Computed values

orthorhombic Mg2Pd8Zn (space group Cmmm), In_Mg center, 1 in 6 by DFT-PBEsol => electronic density of states near the Fermi level (within about 0.4 eV) 0.733 states/eV per atom
rhombohedral Sc2PBi (space group R-3m), (11-20) surface, 3.8 Å film by r²SCAN+SOC => electron affinity (EA) 3.96 eV
trigonal HfB2 (space group P-3m1), S_B center, 1 in 36 by DFT-r2SCAN => lattice parameter along the a axis 3.150 Å, unit cell dimension c 3.488 Å, average of the 3 shortest interatomic distances from the doping site 1.990 Å, volume change per atom 1.156 %
monoclinic Au5In (space group P2/m) by r²SCAN+D4 => electronic density of states near the Fermi level (within about 0.4 eV) 0.292 states/eV per atom